Simulation summary

| Crystal | Symmetry | Functional | Absorption cross section per unit volume of a small sphere in water from 400 to 700 nm [μm²/μm³] | Absorption cross section per unit volume of a small sphere in water from 700 to 1350 nm [μm²/μm³] |
|---|---|---|---|---|
| La-Rh-Zn compound LaRhZn | C2/m, no. 12 | r2SCAN | 15 | 5.8 |
| Sc-Mg-Zn compound Sc2Mg2Zn | I4/mmm, no. 139 | r2SCAN | 22 | 4.4 |
| zirconium molybdenum phosphide ZrMoP | P-62m, no. 189 | r2SCAN | 7.4 | 3.6 |
| copper manganese indium sulfide Cu2MnInS4 | I-42m, no. 121 | r2SCAN | 4.1 | 14 |
| LaYMg6 | R-3m | r2SCAN | 17 | 5.2 |
| Nb-V-Mo compound NbV5Mo6 | Immm, no. 71 | r2SCAN | 10 | 3.9 |
| hP16-WB3 | P63/mmc, no. 194 | r2SCAN | 9.4 | 3.1 |
| SrZn2Bi2 | P-3m1 | r2SCAN+rVV10 | 6.9 | 1.8 |
| Ta-Pd-Ga compound TaPd6Ga | P4/mmm, no. 123 | r2SCAN | 9.3 | 2.2 |
| CaNi4Si6 | I-42m | r2SCAN | 11 | 6.5 |
| delta-Pd2Al3 | P-3m1, no. 164 | r2SCAN | 21 | 8.4 |
| silver gold antimonide Ag2Au3Sb | Cmmm, no. 65 | r2SCAN | 19 | 3.3 |
| ZnGa11 | P6/mmm | r2SCAN | 1.7 | 0.46 |
| Ca3Al2 | C2/c | r2SCAN | 34 | 5.1 |
| yttrium zinc selenide Y4ZnSe3 | Pm-3m, no. 221 | r2SCAN | 26 | 11 |
| calcium nickel arsenide CaNi4As3 | P4/mmm, no. 123 | r2SCAN | 22 | 7.6 |
| zirconium titanium oxide Zr3TiO | Pm-3m, no. 221 | r2SCAN | 14 | 4.5 |
| Hf3Rh2Pd | Cmmm | r2SCAN | 25 | 5.8 |
| La-Pt compound La2Pt | Pnma, no. 62 | r2SCAN | 24 | 5.2 |
| calcium ruthenium carbide CaRu2C2 | I4/mmm, no. 139 | r2SCAN | 13 | 10 |
| HfZnSi | Pnma | r2SCAN | 12 | 4.5 |
| tin arsenide Sn3As4 | C2/m, no. 12 | r2SCAN+rVV10 | 11 | 4.1 |
| NbWB2 | Pmc21 | r2SCAN | 15 | 4.8 |
| Ca3Ni6Sb4As2 | Immm, no. 71 | r2SCAN | 21 | 7.7 |
| TiNbGe2Sb2 | P4mm, no. 99 | r2SCAN | 6.6 | 3.2 |
| titanium niobium sulfide TiNb2S6 | C2/m, no. 12 | r2SCAN+rVV10 | 19 | 7.6 |
| BaCaMg2Ge2 | P-3m1 | r2SCAN | 12 | 2.4 |
| yttrium carbide YC2 | C2/m, no. 12 | r2SCAN | 16 | 7.7 |
| scandium zirconium germanide ScZrGe4 | Amm2, no. 38 | r2SCAN | 12 | 3.8 |
| potassium palladium phosphide KPd2P2 | C2/m, no. 12 | r2SCAN | 14 | 7.2 |
| Sr-Mg-Pt-Ga compound SrMgPt2Ga2 | P-3m1, no. 164 | r2SCAN | 27 | 4.0 |
| Sc-Ir-Al compound Sc4Ir3Al16 | P4/mmm, no. 123 | r2SCAN | 13 | 3.9 |